At the PET-OMat-S (machine-learned potential) level, CoIr2Ti4 (R-3m, No. 166) shows a shear modulus (Hill average) of 52.04 GPa, a Young's modulus (Hill average) of 141.6 GPa, an elastic constant C11 of 244.6 GPa, an elastic constant C12 of 136.8 GPa, an elastic constant C13 of 133.2 GPa and an elastic constant C33 of 228.8 GPa.
At the PET-OMat-S (machine-learned potential) level, scheelite LuNbO4 (I41/a) shows a lowest optical phonon at the zone centre (negative if imaginary) of 102.2 cm⁻¹.
At the r²SCAN level, AuSi4Sb2 (C2/m, No. 12) (-2% biaxial strain in the (001) plane) shows a lattice constant a of 13.56 Å, a lattice constant b of 3.725 Å, a lattice constant c of 6.362 Å, a density of 6.201 g/cm³, a mean distance to the nearest neighbour of 2.487 Å and a shortest distance from Sb to its first shell of neighbours of 2.589 Å.
According to TM, PtLaGe (P63/mmc, No. 194) (remark: doubtful: it includes the strain energy of another functional's geometry) has an energy of formation of -1.0 eV per atom.
According to BEEF-vdW, Be4NaAs3 (P4/mmm, No. 123) (remark: without LO-TO splitting) has a top optical phonon of 553 cm⁻¹.
According to GGA-PBEsol, Hf3Pt4 (I4/mmm) (on the lattice of Ta3Pt4) has a density of states within about 0.2 eV of the Fermi level of 0.757 states/eV per atom.
At the PBEsol+DMFT level, Ni3Sb2 (Ibam, No. 72) shows a largest lasting moment of a d shell in the paramagnet of 0.046 μB, a largest instantaneous moment of a d shell of 0.976 μB and a mass enhancement of the quasiparticles of 1.287.
At the r²SCAN level, Ti2WHfSi4 (Pmm2, No. 25) shows an energy of formation of -0.3 eV per atom.
According to GGA-PBEsol, Pd4CoFeSi10 (C2/m, No. 12) has a density of states within about 0.4 eV of the Fermi level of 0.462 states/eV per atom, a spin polarisation near the Fermi level of 0.67 % and a largest spin moment on one atom of 0.212 μB.
According to r2SCAN+rVV10, GeI3F (Pnma) (at 4.5 GPa) has a mean electron mass of 0.58 electron masses.
At the GGA-PBEsol level, W3VO8 (Pmmn, No. 59) shows a volume of 11 Å³ per atom.
According to r²SCAN, ZrCoNiZn (F222) (+1.5% biaxial strain in the (110) plane) has a lattice constant a of 5.848 Å, a lattice constant b of 5.684 Å, a lattice constant c of 6.660 Å, a density of 8.227 g/cm³, a mean distance to the nearest neighbour of 2.632 Å and a shortest distance from Co to its first shell of neighbours of 2.632 Å.
According to GGA-PBEsol, MoMg2N3 (C2/c, No. 15) has a volume of 12 Å³ per atom.
At the HSE level, ordered RbO2I0.25Cl0.75 (Imm2, No. 44) (-1% uniaxial strain along [010]) shows a computed band gap of 3.1 eV.
According to HSE06+D3(BJ), ZrHfSeO5 (Pm, No. 6) has a computed smallest direct gap of 2.025 eV.
According to revTPSS, CeTi2B2 (I4/mmm) has a density of states within about 0.2 eV of the Fermi level of 1.248 states/eV per atom.